a-In–Ga–Zn–O with cation ratio In:Ga:Zn = 5:1:6, O atom (neighbours Zn at 2.11 Å (which has 4 O), In at 2.14 Å (5 O), In at 2.15 Å (4 O), In at 2.17 Å (6 O); 2.61 Å from the defect) at an O vacancy (charge +1; the missing O was bonded to 1 In and 3 Zn; nearest metals Zn at 1.8 Å, In at 2.0 Å, Zn at 2.5 Å, Zn at 2.8 Å and Zn at 3.7 Å) by LAK on r2SCAN geometries (remark: not checked against measurements; a learned potential made the glass; it may ionize in a larger cell; this form is never the stable one in HSE06) -> isotropic ¹⁷O hyperfine coupling -73.2 MHz, principal ¹⁷O hyperfine value (smallest in size) -60.8 MHz, principal ¹⁷O hyperfine value (middle in size) -61.1 MHz, principal ¹⁷O hyperfine value (largest in size) -97.7 MHz
gas-phase dissociative ionization e⁻ + AlMe(OMe) → Al(OMe) + CH3⁺ + 2 e⁻ by CCSD(T)//ωB97X-D3(BJ) (remark: not checked against measurements) -> thermochemical threshold energy at 0 K 11.14 eV
clean (0001) facet of Ru, HfCl4 adsorbed on a full inhibitor layer of methanethiol (bound by MeSH → CH3S* + ½ H2; 6.3 per nm²), A = 1.57 nm² per cell by optB88-vdW//r2SCAN+rVV10 (remark: not checked against measurements; the inhibitors move aside, over an unknown barrier) -> molecular adsorption energy (negative if bound) -0.88 eV
polar orthorhombic (Pca21) HfO2, (011) film at 0% biaxial strain, uniform polarization reversal through the tetragonal structure by DFT (r2SCAN) (remark: not checked against measurements) -> switching barrier 86.0 meV per formula unit, spontaneous polarization (half the charge switched along c) 52.1 μC/cm²